Simulation summary

| Formula | Symmetry | Theory | Remark | Enthalpy of formation [eV per atom] | experimental value |
|---|---|---|---|---|---|
| SrSO3 | P2_1/m, no. 11 | vdW-DF2 | - | -2.30 | SrSO3 (phase not stated): formation enthalpy -1177 kJ/mol, or -2.44 eV/atom (298 K) |
| PtIrGeSi | P2_1/m, no. 11 | DFT (PBE) | - | -0.57 | - |
| MgZnO2 | Pmn21 | PBE+D3 | doubtful: it includes the strain energy of another functional's geometry | -2.01 | - |
| α-As2Te3 | C2/m | DFT (PBEsol) | doubtful: it includes the strain energy of another functional's geometry | 0.00 | formation enthalpy -37.656 kJ/mol (298.15 K) |
| ordered Hf0.5Ti0.5Si0.5Ge0.5 | Pm, no. 6 | MACE-MPA-0 (machine-learned potential) | - | -0.68 | - |
| Sc3Ga2Al3N8 | Pm | WC | doubtful: it includes the strain energy of another functional's geometry | -1.27 | - |
| MnZrSrBaO6 | Pmmm, no. 47 | DFT (r2SCAN) | not the ground state; doubtful: it includes the strain energy of another functional's geometry | -3.05 | - |
| rock-salt SnSe | - | PET-OMat-S (machine-learned potential) | - | -0.44 | SnSe (Pnma): formation enthalpy -21.7 kcal/mol (298 K, hot-zone calorimetry) |
| TiHfZrGeO8 | Pm, no. 6 | DFT (r2SCAN) | - | -3.06 | - |
| Mo2WSi6 | C222, no. 21 | optB86b-vdW | doubtful: it includes the strain energy of another functional's geometry | -0.38 | - |
| NiPtSi2 | Pmc2_1, no. 26 | DFT (PBEsol) | - | -0.66 | - |
| W2VTaO11 | R3m, no. 160 | r²SCAN+rVV10 | doubtful: it includes the strain energy of another functional's geometry | -2.42 | - |